DFT results

- 4H-carborundum, interstitial boron, net spin 0 μB at charge +1 and 1 μB at charge 0, in a metastable form at charge +1: DFT-HSE06 (remark: one charge is never the lowest (negative U); from an extrapolated curve; such barriers missed their lab check, and real ones can be far lower) classical thermal barrier for hole capture from the 1D configuration-coordinate model, starting charge state 0 0.97 eV
- alpha-quartz silicon(IV) oxide, interstitial hydrogen neighboring arsenic incorporated on the silicon sublattice, net spin 0 μB at charge +2 and 1 μB at charge +1: DFT-r2SCAN (remark: it has rearranged away from the named sites; one charge is never the lowest (negative U); the pair isn't bound at some charges; one vibration describes it poorly; such barriers missed their lab check, and real ones can be far lower) E$_b$,n (classical, CC diagram, q = +2 before capture) 1.91 eV, Marcus-theory energy barrier to electron capture, initial charge +2 0.28 eV, classical thermal barrier for hole capture from the 1D configuration-coordinate model, starting charge state +1 0.59 eV, nonradiative hole capture barrier in the Marcus approximation, charge state +1 before capture 0.10 eV
- β-trisilicon tetranitride, interstitial gold, net spin 1 μB at charge 0 and 0 μB at charge -1: DFT-r2SCAN (remark: such barriers missed their lab check, and real ones can be far lower) E$_b$,n (classical, CC diagram, q = 0 before capture) 0.66 eV, Marcus-theory energy barrier to electron capture, initial charge 0 0.64 eV, classical thermal barrier for hole capture from the 1D configuration-coordinate model, starting charge state -1 1.34 eV, nonradiative hole capture barrier in the Marcus approximation, charge state -1 before capture 1.07 eV
- monoclinic hafnium(IV) oxide (space group P2$_1$/c), barium incorporated on the hafnium sublattice, net spin 1 μB at charge +1 and 0 μB at charge 0: HISS (remark: the host also self-traps holes; such barriers missed their lab check, and real ones can be far lower) classical thermal barrier for hole capture from the 1D configuration-coordinate model, starting charge state 0 0.00 eV, nonradiative hole capture barrier in the Marcus approximation, charge state 0 before capture 0.01 eV
- diamond cubic elemental silicon, cobalt on a lattice site, net spin 2 μB at charge -1 and 3 μB at charge -2: DD-r²SCAN (remark: such barriers missed their lab check, and real ones can be far lower) E$_b$,n (classical, CC diagram, q = -1 before capture) 0.01 eV, Marcus-theory energy barrier to electron capture, initial charge -1 0.01 eV, nonradiative hole capture barrier in the Marcus approximation, charge state -2 before capture 1.50 eV
- wurtzite gallium mononitride (space group P6$_3$mc), vacant nitrogen site neighboring calcium incorporated on the gallium sublattice, net spin 0 μB at charge +2 and 1 μB at charge +1: DFT-HSE06 (remark: such barriers missed their lab check, and real ones can be far lower) E$_b$,n (classical, CC diagram, q = +2 before capture) 0.59 eV, Marcus-theory energy barrier to electron capture, initial charge +2 0.61 eV, classical thermal barrier for hole capture from the 1D configuration-coordinate model, starting charge state +1 0.00 eV, nonradiative hole capture barrier in the Marcus approximation, charge state +1 before capture 0.00 eV
- monoclinic indium gallium zinc oxide (InGaZnO$_4$) (space group P2/m), vacant oxygen site neighboring lithium incorporated on the zinc sublattice, with its cations ordered, on the O site with 3 In + 1 Zn neighbours at a mean 2.12 Å, net spin 1 μB at charge 0 and 0 μB at charge -1: DFT-r2SCAN (remark: one charge is never the lowest (negative U); one charge would lose its carrier to a band; such barriers missed their lab check, and real ones can be far lower) E$_b$,n (classical, CC diagram, q = 0 before capture) 0.24 eV, Marcus-theory energy barrier to electron capture, initial charge 0 0.24 eV, nonradiative hole capture barrier in the Marcus approximation, charge state -1 before capture 0.43 eV